Simulation summary

(21-30) 180° domain wall in wurtzite ZnO, an IDB* with a kink every 2½ cells, whose step moves those kinks, at -2% biaxial strain across the polar axis | r²SCAN+rVV10 | mean bond length of Zn (inside a domain): 1.954 Å | mean bond length of Zn (at the wall): 1.950 Å | mean bond length of Zn (at the moving wall's transition state): 1.947 Å